Simulation summary

When rutile-phase TiO2 with 4 substitutional Te on the Ti sublattice per 8-formula-unit supercell (one special quasirandom structure, relaxed to zero stress, P1, a ≤ b in the ideal rutile setting) is calculated with GGA-PBEsol (remark: the same calculation in PBEsol on the r2SCAN+rVV10 structure missed its lab check; functionals give different forms of the rutile cell), the optical permittivity along a is 6.18, the optical permittivity along b is 6.21 and the optical permittivity along c is 7.77.

We ran DD-PBE0 on a +2 charged peroxide defect (self-trapped holes) in melt-quenched amorphous InGaZnO4 (3 K/ps) (on atoms within a few Å of an O site at the top of the valence band, originally bonded to Ga at 1.86 Å, Zn at 2.01 Å, Ga at 2.08 Å, Zn at 2.16 Å, Fermi level at the conduction band minimum, against the perfect film) (remark: a learned potential made the glass; not checked against measurements, and a related check on crystals missed; one site in one model; includes a lasting rearrangement of the glass) and found that its formation energy (charge +2) is 4.34 eV.

When the etch step (*Ge)GeCl3 + *Ge-Cl → *Ge-*Ge + GeCl4(g), where the two that stay were already bonded before the step (GeCl4 leaving, with a neighbour's Cl; once the site has reacted with 2 Cl2) on Ge(100)-(2×1):Cl with one Cl on each dimer atom (lateral cell area of 1.28 nm²) is calculated with HSE06-D3(BJ)//r2SCAN+rVV10 (remark: r2SCAN+rVV10 missed its lab check on barriers; includes a rearrangement after desorption; includes the strain of a crowded layer), the overall barrier (largest rise from any state to a later one, desorption included) is 0.53 eV.

When a single Cu adatom on Mo(110) under 3% of biaxial compression is calculated with GGA-PBEsol (remark: not checked against measurements), the hopping diffusion barrier in the easiest direction is 0.253 eV.

When an O atom (bonded to 1 In, 1 Ga and 1 Zn; 2.91 Å from the defect) at interstitial H (charge -1; as H on metal; nearest metals Zn at 1.7 Å, Zn at 2.1 Å, Ga at 2.5 Å, In at 3.2 Å and Zn at 3.4 Å) in amorphous indium gallium zinc oxide with an atomic ratio of In:Ga:Zn = 1:3:2 is calculated with r2SCAN meta-GGA (remark: such values missed their lab check; a learned potential made the glass; usually not the lowest form at this charge), the quadrupole coupling C_Q of ¹⁷O is 5.56 MHz and the field-gradient asymmetry η is 0.04.

When the reaction [C4H10O3P]H* + Hf(MeCp)2Me(OMe) → [C4H10O3P]Hf(MeCp)2(OMe)* + CH4 (Hf(MeCp)2Me(OMe) = methoxo(methyl)bis(methylcyclopentadienyl)hafnium) at a full inhibitor layer of butylphosphonic acid (bound by BuPO3H2 + OH* → PC4H10O3* + H2O; 3.3 per nm²) on amorphous HfO2 surface with an OH density of 6.7 nm⁻² (lateral cell area: 1.19 nm²) is calculated with rev-vdW-DF2//r2SCAN+rVV10 (remark: not checked against measurements; one patch of a glass that a learned potential made), the transition-state energy (relative to the separated reactants) is 0.20 eV and the activation barrier (from the adsorbed state) is 1.01 eV.

We ran DD-RSH-CAM on a nitrogen atom occupying an oxygen lattice site in A-type lanthanum oxide (1a site, nearest neighbours 6 La + 6 O, d_avg = 2.94 Å) (remark: this method missed its lab check on levels) and found that its emission width at 300 K (hole capture at charge -1) is 0.58 eV.

When Cl⁻ coordination to aqueous [TiCl5(H2O)]⁻ that releases H2O and forms [TiCl6]²⁻ is calculated with r2SCAN-D4/SMD//B3LYP-D4 with 12 explicit outer waters (remark: the same calculation in ωB97M-V/SMD missed its lab check; the method's mean absolute error on like measurements is 1.9 log units), the log10 of the binding constant at 25 °C is -6.3.